First-principles data

Compound  Case  Functional  Distance from Ta to C (the 4 nearest C) [Å]  Stretching force constant between Ta and C (the 4 nearest C) [eV/Å²]
zinc-blende SiC  tantalum replacing silicon (Ta_{Si}), charge +1  r²SCAN  2.02  17.5